{"compound": "Ba2BiTaO6", "space_group": "R-3", "system": "at 4 GPa", "method": "evGW0@PBEsol", "strong-absorption edge at α = 10 × 10⁴ cm⁻¹ [eV]": 4.226, "optical reflectivity at a wavelength of 589 nm [%]": 14.80, "index of refraction at 589 nm": 2.250, "k (589 nm)": 0.000, "index of refraction at 193 nm": 2.786, "k (193 nm)": 1.251}